DFT results

compound & symmetry & system & functional & bulk modulus [GPa] \\
\hline
LiSiBO$_{4}$ & I-4 & - & r²SCAN+rVV10 & 106 \\
CdZnS$_{2}$ & I-42d & - & r²SCAN+rVV10 & 72 \\
YOsAl & Pnma & treated as non-magnetic & r2SCAN meta-GGA & 122 \\
V2Ga5 & P4/mbm & - & DFT (PBE) & 114 \\
MoNiP & P-62m & - & r2SCAN meta-GGA & 257 \\
Na2ZnH4 & Fddd & - & DFT (PBE) & 23 \\
HfFe$_{3}$B$_{2}$ & P6/mmm & treated as non-magnetic & DFT (PBE) & 254 \\
Na$_{2}$PtHgBi$_{2}$ & Pmc2$_{1}$ & treated as non-magnetic & r2SCAN meta-GGA & 40 \\